Calculated properties

r2SCAN gives Cd₃SSe₂ (space group Cmc2₁, orthorhombic) a lattice constant a of 4.282 Å, a lattice constant b of 22.28 Å, a lattice constant c of 6.975 Å, a density of 5.263 g/cm³, a mean distance to the nearest neighbour of 2.601 Å and a mean distance from S to its 4 nearest neighbours of 2.567 Å.
PBE gives TaNbC₂ (space group P6̄m2, hexagonal) a lattice constant a of 3.708 Å, a lattice constant c of 4.423 Å, a density of 9.392 g/cm³, a mean distance to the nearest neighbour of 2.141 Å and a shortest distance between two atoms of 2.141 Å.
r2SCAN gives Sn₂SiGeO₈ (space group Immm, orthorhombic) a lattice constant a of 6.002 Å, a lattice constant b of 6.351 Å and a lattice constant c of 6.479 Å.
PBEsol predicts that PbSn (space group R3̄m, rhombohedral) has a lattice constant a of 3.431 Å, a lattice constant c of 16.69 Å, a density of 9.544 g/cm³, a mean distance to the nearest neighbour of 3.414 Å and a shortest distance between two atoms of 3.414 Å.